Simulation summary

HSE06 ΔSCF on r2SCAN+rVV10 geometries gives a C atom (in C10H23MoN3; bonded to 3 H and C; one of 6 alike) of the adsorbed product of the step O-Mo(NtBu)2(NMe2)* + O → O-Mo(NtBu)2(NMeCH2)* + OH (earlier: Mo(NtBu)2(NMe2)2 binds at O-H and loses NMe2 as HNMe2) on α-cristobalite SiO2(101) surface with 4.9 single silanol groups per nm² (adsorption density 0.61 nm⁻²) (remark: not checked against measurements; the product may have lower forms) a core-level C 1s binding-energy shift (relative to C bonded to 3 H and C in gaseous Mo(NtBu)2(NMe2)2) of 0.02 eV.